Crystal & Space group & System & Theory & Remark & Formation energy [eV/atom] & experiment \\
\hline
CdAs$_{2}$O$_{6}$ (cadmium metaarsenate) & P-31m, no. 162 & - & GGA-PBEsol & - & -1.20 & - \\
YSc$_{2}$N$_{3}$ (yttrium scandium nitride) & P-3m1, no. 164 & - & PW91 & - & -2.11 & - \\
GaGe2BiSe5 & P3m1 & - & rev-vdW-DF2 & - & -0.30 & - \\
La-Ti-Pb compound LaTiPb & P6$_{3}$/mmc, no. 194 & - & GGA-PBEsol & - & -0.20 & - \\
Zn$_{4}$P$_{3}$ (zinc phosphide) & R-3m, no. 166 & - & rev-vdW-DF2 & - & 0.11 & - \\
Au$_{3}$Sb$_{2}$Sn & Cmmm, no. 65 & - & PW91 & doubtful: it includes the strain energy of another functional's geometry & 0.01 & - \\
SnTe (tin telluride) & P-6m2, no. 187 & - & LDA & - & -0.15 & SnTe (Fm-3m): formation enthalpy = -60.7 kJ/mol (298 K) \\
Sr4AuInN2 & Amm2, #38 & - & GGA-PBE & - & -0.73 & - \\
Ca-Co-In compound Ca$_{3}$Co$_{3}$In & Pm, no. 6 & - & GGA-PBE & - & 0.07 & - \\
WMoN2 & P63/mmc & - & AM05 & - & -0.69 & - \\
NbMo$_{3}$S$_{7}$Se & Pm, no. 6 & - & rev-vdW-DF2 & - & -1.03 & - \\
W$_{2}$GeSiO$_{8}$ & I-4, no. 82 & - & r²SCAN & - & -1.93 & - \\
rock-salt lead selenide & - & started as rocksalt & r2SCAN+rVV10 & - & -0.68 & formation enthalpy = -102.9 kJ/mol (298 K) \\
MoCoSi (molybdenum cobalt silicide) & P-62m, no. 189 & - & MACE-MPA-0 (machine-learned potential) & - & -0.46 & - \\
MnTe2 & P63/mmc & - & PET-OMat-S (machine-learned potential) & doubtful: it includes the strain energy of another functional's geometry & -0.15 & MnTe2 (Pa-3): formation enthalpy = -30 kcal/mol (298 K) \\
CoCu2Sn & P-6m2 & - & r²SCAN & not the ground state; doubtful: the run may have ended in a false, metastable or unconverged electronic or spin state & 0.43 & - \\
CsKF2 & P4/mmm & - & GGA-PBE & - & -2.62 & - \\
ordered Ge$_{0.5}$Sn$_{0.5}$O$_{2}$ & P-6m2, no. 187 & - & MACE-MPA-0 (machine-learned potential) & - & -1.51 & - \\
Zr8C3N5 & C2/m & C2/m order with 29% unlike pairs & WC & doubtful: it includes the strain energy of another functional's geometry & -1.77 & - \\
InAl$_{2}$AsBi$_{2}$ & Cm, no. 8 & - & GGA-PBEsol & - & -0.03 & - \\
Pt$_{2}$Te$_{2}$SeS & Pm, no. 6 & - & r²SCAN & - & -0.41 & - \\
PbMg2SeTe2 & Imm2 & - & MACE-MPA-0 (machine-learned potential) & - & -0.73 & - \\
In4AlN2As3 & R3m & - & PET-OMAD-S (machine-learned potential) & - & 0.06 & - \\
Rb$_{2}$BaMgP$_{2}$O$_{8}$ & P-3m1, no. 164 & - & TPSS & doubtful: it includes the strain energy of another functional's geometry & -2.53 & - \\